dissociation of adsorbed PF2 into adsorbed PF and F on the Al/Ru-terminated RuAl(110) surface by harmonic transition-state theory on RPBE//rev-vdW-DF2 => 200 °C forward rate constant, log10(k/s⁻¹) 9.0, 300 °C forward rate constant, log10(k/s⁻¹) 9.6, 400 °C forward rate constant, log10(k/s⁻¹) 10.1, log₁₀(k_−1/s⁻¹), reverse step, per site with θ = 1 for each reacting adsorbate, T = 300 °C 8.7
cubic Y2O3 [Ia-3], Ge(Y)–Zr(Y), ground-state configuration in each charge state by HSE06 (remark: the supercell may bias an open shell's anisotropy; not checked against measurements) => lower bound over defect orientations of the formation energy change per unit tensile biaxial strain in the (001) plane, charge -1, Fermi level at VBM -74 meV/%, biaxial strain coefficient of the defect formation energy ((001) plane, tensile positive), highest value over all orientations, charge state -1, Fermi energy at the valence-band edge 43 meV/%, strain derivative of the defect formation energy for uniaxial stress along [110] (tensile strain positive), charge state -1, EF at the VBM, minimum over defect orientations -53 meV/%, strain coefficient of the formation energy (tension positive) for uniaxial loading along [110] with free lateral relaxation, most positive over orientations, charge -1, Fermi level at EV 60 meV/%
SiH3SiHSiH3 adsorbed on Co/Si-terminated CoSi(100) precovered with 3.2 Me-amd per nm², 1.56 nm² cell, Me-amd: N,N'-dimethylacetamidinate by rev-vdW-DF2 (remark: this method missed its lab check on clean surfaces; the layer has a lower arrangement that the search missed) => formation energy ΔEf with respect to gaseous SiH4 and H2 0.22 eV
Si2N2O [Cmc2_1], Cr(Si), charge -2, spin 2, about C1 symmetry, nucleus: Si with 1 O at 1.64 Å and 3 N at 1.65 to 1.74 Å, 2.97 Å from the atom with the most spin by HSE06 (remark: the isotropic part lacks core polarization) => Si-29 contact hyperfine constant -5.03 MHz, axial component b of the ²⁹Si hyperfine tensor (A∥ = a + 2b) -0.50 MHz
second transition state in the aqueous cleavage of the Si-H bond of Si(OH)3-H by HF2⁻ with NH4⁺, 3 further explicit waters, etchant at 1 mol/L, its parts already together, associative path; at this point: Si-H breaks and H transfer by B3LYP-D4/C-PCM => length of the Si–H bond to the leaving group 1.783 angstrom, magnitude of the unstable-mode frequency 540 cm-1
Co [P6_3/mmc], (10-11) facet, unreconstructed, terrace termination with the short first interlayer spacing by r2SCAN+rVV10 on rescaled PBEsol geometries (remark: not checked against measurements) => work function Φ 4.8 eV [lab value: Co (phase not stated): work function = 5 eV (clean surface in vacuum)]
SiH2Cl2* → SiH2Cl* + Cl* on the Si-terminated NbSi2(10-12) surface with 3.9 N(CH3)2/nm² preadsorbed, A = 1.53 nm² by harmonic transition-state theory on optB88-vdW//rev-vdW-DF2 (remark: the same calculation in rev-vdW-DF2 missed its lab check on clean surfaces' barriers; the barrier may be far too high, as the path may not begin at the reactant's lowest pose; the layer rearranges into a higher form than its reference, and a lower one may exist; getting through the layer probably has a higher barrier; the saddle is mainly another motion than the bond's breaking; further bonds break past the saddle) => log₁₀ of the reaction probability per gas-surface collision at 300 °C, without blocking by the layer -5.2
amorphous oxide of Ga and Zn in the atomic ratio 5:1, Ga atom (with a share of the trapped electrons; neighbours O at 1.87, 1.89 and 1.95 Å; nearest metal Ga at 2.39 Å; 4.68 Å from the defect) at interstitial H (charge -1; as a hydroxyl; nearest metals Ga at 2.4 Å, Zn at 2.5 Å, Zn at 2.5 Å, Ga at 2.6 Å and Ga at 2.7 Å) by r²SCAN (remark: not checked against measurements; a learned potential made the glass; metals trap two of the electrons; includes a lasting rearrangement of the glass; without the cell's charged background, about 0.2 eV higher per unit of positive charge; with the core hole its sign may differ) => Ga 1s binding energy shift without final-state effects, relative to the Ga average in the defect-free film 0.15 eV, initial-state Ga 1s core-level binding energy shift relative to the same atom in the defect-free structure -0.24 eV
rearranged form of fluorinated wurtzite ZnO(10-10), with F, recoil ejection of F from the surface, F bonded to 3 Zn atoms of the slab and 1.93 Å lower than the highest atom, initial velocity along the outward normal, 1.34 nm² supercell, T = 0 K by r²SCAN (remark: not checked against measurements) => energy required to fully detach neutral F without re-optimisation of any atomic positions 6.25 eV
wurtzite GaN [P63mc], Mg on Ga's site next to a vacancy of Ga, net spin 0 μB at charge 0 and 1 μB at charge -1, in a metastable form at charge -1 by DD-r2SCAN => (-1/0) charge transition level above the VBM 2.02 eV, (-1/0) charge transition level below the CBM 1.67 eV
A-type La2O3, N(O), M_tot = 0 μ_B at q = +7, M_tot = 1 μ_B at q = +6, metastable state at q = +7 by HSE06 (remark: it has rearranged away from the named sites; a lower electronic state was found; one charge is never the lowest (negative U); an unsure charge correction; one charge would lose its carrier to a band; the carrier changes its orbital on the way; the host also self-traps holes; such barriers missed their lab check, and real ones can be far lower) => height of the crossing point above the initial-state minimum in the configuration coordinate diagram, hole capture at q = +6 0.45 eV, Marcus hole-capture barrier, q = +6 0.40 eV
gaseous Co(OOH)(CO)3 by PW6B95-D3(BJ)//ωB97X-D3(BJ) => singlet–triplet splitting E(S) − E(T) 25.9 kJ/mol
amorphous ZnSnO3 network, reaction Zn-O + H2 → Zn-H + H-O of one molecule with one Zn-O bond, at one 2.07 Å bond between the attacked Zn (bonded to 4 O) and the leaving O (bonded to 3 Zn and 1 Sn, at 97°, 111° and 125° to the bond), selected for its low transition state by PBE0-D3(BJ) on r2SCAN+rVV10 geometries (remark: a learned potential made the glass) => calculated Γ-point band gap of the cell before the molecule is introduced 3.16 eV, calculated HOMO–LUMO gap of the reactant-complex cell at Γ 3.14 eV
monoclinic HfO2(001) after fluorination, with 7.6 F atoms/nm² in bridge sites, C atom (bonded to 3 H and N; one of 8 alike) of intact adsorbed Hf(NMe2)4, θ = 0.95 nm⁻² by HSE06 ΔSCF on r2SCAN+rVV10 geometries (remark: its lab check passed, but had no case like this; one of several forms of this termination; the surface is metastable, as it has a lower form) => C 1s core-level binding energy (CLBE, from the surface's pre-adsorption vacuum level, aligned to one measured peak) 290.86 eV
amorphous In-Ga-Zn oxide (In:Ga:Zn = 3:2:1), Ga atom (neighbours O at 1.88, 1.91, 1.91 and 2.00 Å; H at 1.69 Å; nearest metal Zn at 2.91 Å; 1.69 Å from the defect) at interstitial H (charge -1; as H on metal; nearest metals Ga at 1.7 Å, In at 2.1 Å, In at 2.1 Å, In at 2.9 Å and Ga at 3.2 Å) by r²SCAN (remark: such values missed their lab check; a learned potential made the glass; usually not the lowest form at this charge) => quadrupole interaction constant C_Q of the ⁷¹Ga nucleus -16.7 MHz, quadrupolar asymmetry parameter ηQ 0.39
one additional N atom incorporated in an amorphous Ta75Si25 matrix, average over structural realizations, fractional occupancy 0.5 at the lowest-energy site, at equilibrium in an ideal N2 atmosphere by r²SCAN (remark: not checked against measurements; the glass itself settled at a site, which makes this unsure; a most stable site has a host atom moved to another place, and a lower one may have been missed; a learned potential made the glass) => base-10 logarithm of the gas pressure in bar at 25 °C -93.9, base-10 logarithm of the gas pressure in bar at 100 °C -73.2, base-10 logarithm of the gas pressure in bar at 400 °C -36.5
oxygen vacancy near the GeO2/Ge(111) interface, within a-GeO2, 2.3 Å beyond interface 1, first shell of 2 Ge by HISS (remark: one site in one model; one charge is only metastable; the carrier is trapped on other atoms nearby; the same calculation in HSE06 missed its lab check) => Fermi energy relative to the Ge VBM at which charge states 0 and -2 are equally stable 1.54 eV
Rh [Fm-3m], randomly distributed Zn_Rh substitutional defects, c = 2.9/100 per lattice site, no phonons, direction-averaged by r2SCAN + Kubo-Greenwood on PBEsol geometries => ρ0 8.9 μΩ·cm, specific residual resistivity of the defects ρ0/c 3.1 μΩ cm per % of sites
Ti2N [P4_2/mnm], I hopping between interstitial positions, direction of maximum diffusivity [001], in I2 at 1 bar, extrapolated from infinite dilution, compound phases not considered by r2SCAN + harmonic transition-state theory (remark: not checked against measurements; the lowest interstitial has a host atom off its site, which may take a high barrier to reach; in the undisturbed crystal it would dissolve less, bind to vacancies more strongly and perhaps move faster; the small cell strains the interstitial, raising its energy; the small cell strains the saddle, raising its energy; one saddle of the network is mostly a move of host atoms, with an assumed prefactor; reaching this path from the most stable site may cost more) => log10 P (permeability in atoms/m/s, T = 100 °C) -83.6, log10 P (permeability in atoms/m/s, T = 400 °C) -39.0, log10 P (permeability in atoms/m/s, T = 800 °C) -18.3
cubic BAs [F-43m], Ca(i), most stable configuration on the diffusion path by PBEsol (remark: not checked against measurements) => isotropic elastic dipole in charge state +2 with the Fermi level at the VBM (positive for lattice expansion) 24.6 eV
AlN (hexagonal, P63mc) with 2.78% Tl occupancy on the Al site (1.3×10²¹ cm⁻³), neutral dopants in a periodic supercell, undoped r2SCAN lattice parameters, without SOC by HSE06 on r2SCAN geometries (remark: not checked against measurements) => doping-induced energy shift of the bottom level of the split CB edge manifold -0.633 eV, spectral weight of the lowest level of the split conduction band edge 63 %, doping-induced shift of the second-lowest level of the split conduction band edge 0.569 eV, fraction of conduction-band-edge spectral weight in the second lowest of the split levels 35 %
α-cristobalite SiO2(101) terminated by 4.9 non-geminal single silanol groups per nm², reaction O-H* + Mn(iPr-amd)2 → O-Mn(iPr-amd)* + HiPr-amd (first ligand exchange; iPr-amd = N,N'-diisopropylacetamidinato), surface supercell of 1.63 nm² by HSE06-D3(BJ)//r2SCAN+rVV10 (remark: not checked against measurements) => adsorption energy before reaction, E(adsorbed) − E(separated) -1.35 eV
ferroelectric o-phase (Pca21) HfO2 (111) layer between two grounded Ru (0001) contacts, 6 cation planes thick, hcp Ru strained to fit the film, abrupt single-domain model, polarization counted from cubic fluorite, with 1/2 N added for each outermost cation at its top interface, polarized away from the top interface by TASK on r2SCAN+rVV10 geometries (remark: the same calculation in HSE06 missed its lab check) => conduction-band offset from the electrode Fermi level (P away from the interface) 3.03 eV, electron SBH at the interface on the head side of the polarization vector 2.83 eV, hole injection barrier at the electrode from which the polarization points away 2.77 eV, hole Schottky barrier height with polarization pointing toward the interface 2.98 eV
bixbyite In2O3, Hf(In)–Va(In), ground-state configuration in each charge state by DD-r2SCAN (remark: not checked against measurements) => relaxation volume ΔV_rel of the -2 charge state, Fermi energy at the valence band edge 5.0 Å^3, relaxation volume in charge state -2 with the Fermi level at the conduction band minimum -6.4 Å^3, lower bound over defect orientations of the formation energy change per unit tensile biaxial strain in the (001) plane, charge -2, Fermi level at VBM -77 meV/%, biaxial strain coefficient of the defect formation energy ((001) plane, tensile positive), highest value over all orientations, charge state -2, Fermi energy at the valence-band edge -45 meV/%, strain derivative of the defect formation energy for uniaxial stress along [110] (tensile strain positive), charge state -2, EF at the VBM, minimum over defect orientations -51 meV/%, strain coefficient of the formation energy (tension positive) for uniaxial loading along [110] with free lateral relaxation, most positive over orientations, charge -2, Fermi level at EV 15 meV/%
Si(110), with one H on each top Si atom, ordered monolayer of the alkene C6H12 (Si-H* + R-CH=CH2 → Si-CH2CH2R*, R = butyl), 3.19 molecules per nm², 2 per cell by BEEF-vdW on rev-vdW-DF2 geometries (remark: this kind of calculation missed its lab check; such changes were mostly too negative) => surface-dipole contribution to the work function change on coating (vacuum-level step, no band bending) -0.54 eV
N diffusion along the Σ11 (332)[1-10] symmetric tilt grain boundary in bcc Ta by RPBE (remark: the same calculation in r2SCAN missed its lab check) => sum of migration energy along [1-10] and any defect formation energy 2.07 eV, sum of migration energy along [11-3] and any defect formation energy 1.92 eV, change in diffusion activation energy from bulk to boundary (direction of lowest activation energy) 0.53 eV, Ea,gb(min) − Ea,bulk + ΔE_seg 0.01 eV
amorphous 10:1:1 indium-gallium-zinc oxide, O atom (bonded to 2 In, 1 Ga and 1 Zn; 3.57 Å from the defect) at an O vacancy holding two H (charge +2; as one H on metal and a hydroxyl; the missing O was bonded to 2 In and 1 Ga; nearest metals Ga at 1.8 Å, In at 2.0 Å, In at 2.3 Å, In at 3.2 Å and In at 3.5 Å) by LAK on r2SCAN geometries (remark: such values missed their lab check; a learned potential made the glass) => ¹⁷O quadrupolar coupling constant C_Q 3.11 MHz
amorphous oxide of In and Zn in the atomic ratio 1:5, O atom (neighbours Zn at 1.94 Å (which has 3 O), Zn at 2.01 Å (4 O), Zn at 2.01 Å (5 O), Zn at 2.04 Å (4 O); 3.33 Å from the defect) at interstitial H (charge -1; as H on metal; nearest metals Zn at 1.7 Å, Zn at 1.7 Å, Zn at 2.6 Å, In at 2.6 Å and In at 3.3 Å) by r2SCAN ΔSCF (remark: not checked against measurements; a learned potential made the glass; usually not the lowest form at this charge; without the cell's charged background, about 0.2 eV higher per unit of positive charge) => ΔEB(O 1s) with respect to the pristine-film O average 0.30 eV
atomic Cl adsorbed on Si-terminated IrSi(011) (axes b < a < c) precovered with 7.6 Cl per nm², A = 1.57 nm² by rev-vdW-DF2 (remark: the layer rearranges into a higher form than its reference, and a lower one may exist) => d_min(Cl–Si), adsorbate Cl to surface Si 2.06 angstrom
bare GaAs(110), etch step *GaCl + HCl(g) → *GaCl-Cl + H (on 1 As), where Cl is shared with Ga (HCl splitting its H-Cl bond; once the site has reacted with 1 HCl), 1.35 nm² cell by HSE06-D3(BJ)//r2SCAN+rVV10 (remark: its k-points omit Γ, so the gap may be too wide; the molecule first splits at other atoms; the saddle covers only a later part of the step) => calculated band gap of the thin slab at the transition state, including surface states 2.04 eV
TiBr4···CH3C(O)OH reactant complex on the gas-phase protonolysis pathway to Ti(CH3C(O)O)Br3 + HBr, 2S+1 = 1 by ωB97X-D3(BJ) => r(H–Br) for the bond made in the reaction 2.24 angstrom, MBO of the H–Br bond that forms in the reaction 0.14
amorphous In-Ga-Zn oxide (In:Ga:Zn = 2:1:2), O atom (bonded to 2 In, 1 Ga and 1 Zn; 3.84 Å from the defect) at an O vacancy (charge 0; the missing O was bonded to 2 In and 1 Zn; nearest metals In at 1.9 Å, Zn at 2.3 Å, Zn at 2.6 Å, In at 2.7 Å and Zn at 3.2 Å) by LAK on r2SCAN geometries (remark: such values missed their lab check; a learned potential made the glass; it may ionize in a larger cell) => ¹⁷O quadrupolar coupling constant C_Q -1.48 MHz